Calculated properties

With HSE06, we obtain for the H_i–Mg_Ti complex in tetragonal strontium titanate [I4/mcm] (charge 0, spin 1/2, about C1 symmetry, nucleus: H with 1 O at 0.97 Å, 1 Mg at 2.00 Å and 2 Sr at 2.43 to 2.44 Å, part of the defect, 2.69 Å from the atom with the most spin) (remark: this charge is never the stable one; some of the distortion may be the host's own) a smallest-magnitude principal value of the ¹H hyperfine tensor of -2.03 MHz, an intermediate-magnitude principal value of the ¹H hyperfine tensor of -3.34 MHz and a ¹H HFC A_zz (principal value of largest magnitude) of 5.90 MHz.

With HSE06, we obtain for Ca on Ga's site next to interstitial H in wurtzite GaN [P63mc] (charge +1, spin 1/2, about C1 symmetry, nucleus: H with 1 N at 1.02 Å, part of the defect, 4.76 Å from the atom with the most spin) a smallest-magnitude principal value of the ¹H hyperfine tensor of -0.28 MHz, an intermediate-magnitude principal value of the ¹H hyperfine tensor of -0.38 MHz and a ¹H HFC A_zz (principal value of largest magnitude) of 1.69 MHz.